Simulation summary

With r2SCAN ΔSCF on r2SCAN+rVV10 geometries, we obtain for a surface Zr atom (bonded to 6 O and H; 0.9 Å below the adsorbate-free surface's top heavy atom) beside intact adsorbed SiHCl3 on pristine monoclinic ZrO$_2$($\bar{1}$11) (adsorbate coverage of 0.75 per nm²) (remark: its lab check passed, but had no case like this; at best metastable, as a reacted form is lower; less sure for a transition metal in a compound) a core-level Zr 3d5/2 binding-energy shift (relative to the substrate's own line) of -0.29 eV, an initial-state part of the Zr 3d5/2 shift (relative to the substrate's own line) of -0.37 eV and a final-state (screening) part of the Zr 3d5/2 shift (relative to the substrate's own line) of 0.08 eV.